Within LAK on r2SCAN geometries, a Ga atom (bonded to 5 O; 3.11 Å from the defect) at an O vacancy (charge +2; the missing O was bonded to 3 In and 1 Zn; nearest metals In at 2.2 Å, In at 2.3 Å, In at 2.6 Å, Zn at 2.7 Å and Ga at 3.1 Å) in amorphous InGaZnO4 quenched at 3 K/ps (remark: such values missed their lab check; a learned potential made the glass) is found to have a ⁷¹Ga quadrupole coupling constant (C_Q) of 20.3 MHz. SiClI2 adsorbed on Si-terminated NbSi2(10-12) was studied in rev-vdW-DF2 (remark: this method missed its lab check), where its ΔE_form (ref. HCl(g), SiH4(g), HI(g), H2(g)) equals -3.55 eV. Within r2SCAN-D4//ωB97X-D3(BJ), gaseous Re(OH)2 (name: dihydroxorhenium) (remark: a ground state's spin is unsure) is found to have a doublet-state electronic energy with respect to the quartet state of 0.03 eV and a sextet energy relative to the quartet (without ZPE) of 0.09 eV. Within HSE, an O vacancy with added F near the interface of Al2O3 on GaN(0001) (0.8 Å into the amorphous Al2O3 from interface 1, the Ga face, (0001), of GaN against Al2O3) (remark: one site in one model; a lower structure may be missing; not checked against measurements) is found to have a binding energy of F in the p-type limit (EF at the GaN VBM, free-atom reference, positive if bound) of 4.24 eV and a binding energy with respect to free atomic fluorine for a mid-gap Fermi level in GaN (positive means favourable) of 5.84 eV. The reaction Mo(NtBu)2(NMe2)2 → Mo(NtBu)2(NMe2)* + NMe2* (Mo(NtBu)2(NMe2)2 = bis(tert-butylimido)bis(dimethylamido)molybdenum) at a full inhibitor layer of butanal (bound by butanal → C4H7O* + ½ H2; 5.9 per nm²) on Mo (110), bare (1.54 nm² surface unit cell, gas-phase pressure of 10 Pa) was studied in transition-state theory on r2SCAN+rVV10 (remark: not checked against measurements; a structure isn't fully relaxed; from a constrained structure, not a true saddle; with estimated vibrations), where its Arrhenius parameter Ea for the rate constant from the adsorbed state at 250 °C equals 5.25 eV, its log10 of the first-order pre-exponential factor for reaction of the adsorbed species in s⁻¹ at 250 °C equals 8.5, its decadic logarithm of the rate coefficient in s⁻¹ for reaction out of the adsorbed state at 250 °C equals -42.0 and its log10 of the probability of reaction per gas-surface collision at 250 °C equals -56.1. An ordered monolayer of the thiol C11H24OS (R-SH → RS* + ½ H2, R = 11-hydroxyundecyl) on bare (100)-oriented copper surface (Γ = 4.51 molecules nm⁻², 2/cell) was studied in rev-vdW-DF2 (remark: this kind of calculation missed its lab check; without the metal adatoms that real thiolates bind; such changes were mostly too negative), where its work function change upon coating equals -1.88 eV. Within B3LYP-D4/C-PCM, the second saddle point along the reaction path for Si–N bond rupture by HF in water-solvated Si(CH3)2(NH2)-NHSiH3 (cluster model for SiCN) (3 further explicit waters, etchant at 1 mol/L, associative path; at this point: H transfer) is found to have a Si–N distance to the leaving group of 1.920 Å and an imag. freq. (abs. value) of 771 1/cm. Within ωB97M-V//ωB97X-D3(BJ), the loss of Br⁻ from AlCl2Br on gas-phase electron attachment to leave neutral AlCl2 (remark: not checked against measurements) is found to have a 0 K thermochemical threshold energy of 1.00 eV. Within RPBE//rev-vdW-DF2, SiHF3* -> SiF3* + H* on PtSi(011) with Si termination, in the b < a < c setting (remark: not checked against measurements) is found to have a reaction energy with each species adsorbed separately of -1.13 eV. Within transition-state theory on rev-vdW-DF2//r2SCAN+rVV10, MoCl5 adsorbed on a full inhibitor layer of dichlorodimethylsilane (bound by SiMe2Cl2 + H* → SiC2H6Cl* + HCl; 3.6 per nm²) on amorphous Al2O3 with 7.2 OH/nm² (1.11 nm² surface unit cell, gas-phase pressure of 10 Pa) (remark: not checked against measurements; one patch of a glass that a learned potential made; the slab has a lower form; with estimated vibrations) is found to have a common logarithm of the fraction of sites occupied by the intact molecule at equilibrium at 400 °C, disregarding reactions of -10.1. Within HSE, As on C's site next to Mg on C's site in C (space group Fd-3m) (in its lowest form at each charge) is found to have a ΔV_rel (q = +1, EF = EV) of 17.0 Å3, a relaxation volume for q = +1, EF at the CBM of 17.8 Å3, a slope of defect formation energy vs. (001) biaxial tensile strain, charge state +1, Fermi level at VBM of -878 meV/%, a strain derivative of the defect formation energy for uniaxial stress along [110] (tensile strain positive), charge state +1, EF at the VBM, minimum over defect orientations of -605 meV/% and a maximum strain derivative of the defect formation energy over orientations, uniaxial tension along [110], charge state +1, Fermi level at the VBM of -264 meV/%. Within transition-state theory on r2SCAN+rVV10, the reaction [C5H9O2]* + HfCp(NMe2)3 → NMe2* + [C5H9O2]Hf(C5H5)(NMe2)2* (HfCp(NMe2)3 = (cyclopentadienyl)tris(dimethylamido)hafnium) at a full inhibitor layer of pivalic acid (bound by tBuCOOH + OH* → C5H9O2* + H2O; 3.3 per nm²), less one molecule per cell, on amorphous HfO2 with 6.7 OH/nm² (1.19 nm² surface unit cell, gas-phase pressure of 10 Pa) (remark: not checked against measurements; an unconfirmed saddle; one patch of a glass that a learned potential made; with estimated vibrations) is found to have an Arrhenius parameter Ea for the rate constant from the adsorbed state at 250 °C of 2.01 eV, a log10 of the first-order pre-exponential factor for reaction of the adsorbed species in s⁻¹ at 250 °C of 9.5, a decadic logarithm of the rate coefficient in s⁻¹ for reaction out of the adsorbed state at 250 °C of -9.9 and a log10 of the probability of reaction per gas-surface collision at 250 °C of -19.6.